First-principles data

| crystal | space group | functional | result |
|---|---|---|---|
| Nb₂IrAg₃S₆ | R3̄m, no. 166 | hybrid DFT (HSE06) | theoretical band gap Eg 0.57 eV |
| AgAu3S2 | R-3m | HSE06, on the structure from r2SCAN+rVV10, of the electrons alone, at long wavelengths | optical birefringence from the HSE06 hybrid functional 0.311; index of refraction calculated with HSE06 2.674 |
| Y5In2As | Ama2 | DFT (r2SCAN) | volume 27.7 Å³ per atom |
| ordered TlI₁.₅Br₀.₅ | P4/mmm, no. 123 | r2SCAN+rVV10 | static k value 23.1 |
| Hg₂Lu | I4/mmm, no. 139 | DFT (r2SCAN) | total magnetic moment per atom 0.00 μB/atom |
| InNi₃As | Pbcm, no. 57 | DFT (PBEsol) | mean linear thermal expansion coefficient at 300 K (full QHA, PBEsol) 15.7 10⁻⁶/K; PBEsol percentage of the other modes' thermal expansion cancelled at 300 K by phonons that stiffen on expansion 0.0 % |
| Rb₂AtI₆Br | P1, no. 1 | r2SCAN+rVV10 | density ρ 4.59 g/cc; energy relative to the most stable decomposition products 46 meV per atom |
| PtCaGe | I4₁md, no. 109 | phonons alone in PBEsol, at 300 K | electron mean free path at 300 K 3.6 nm |